HSE06 hybrid DFT predicts that Be2SnGeAs4 (I-4) has a lowest optical-branch frequency at the BZ center (negative for an imaginary mode) of 93.30 cm⁻¹.

HSE06 hybrid DFT predicts that La2NiCu (Amm2) (on the lattice of La2PdCu) has a lowest optical-branch frequency at the BZ center (negative for an imaginary mode) of 48.97 cm⁻¹.

PET-MAD-S 1.6 (machine-learned potential) predicts that Ra2LaBiO6 (C2/m) has a lowest optical-branch frequency at the BZ center (negative for an imaginary mode) of 68.71 cm⁻¹.

DFT (PBEsol) predicts that NbGa (Cmcm) (-1% (010) biaxial strain) has a lowest optical-branch frequency at the BZ center (negative for an imaginary mode) of 92.58 cm⁻¹.

DFT-LDA gives GeSe (P3m1) (remark: doubtful: it relaxed to a cell whose proportions differ from the given one's by over 8%) a lowest optical-branch frequency at the BZ center (negative for an imaginary mode) of 177.2 cm⁻¹.

SevenNet-0 (machine-learned potential) gives Ti2CoP (Amm2) a lowest optical-branch frequency at the BZ center (negative for an imaginary mode) of 129.2 cm⁻¹.

r2SCAN meta-GGA predicts that RuRhCdSn (F-43m) (cell parameters taken from RuRhZnSn) has a lowest optical-branch frequency at the BZ center (negative for an imaginary mode) of 199.8 cm⁻¹.

r²SCAN+D3(BJ) gives AgNCO (Cmcm) a lowest optical-branch frequency at the BZ center (negative for an imaginary mode) of 21.73 cm⁻¹.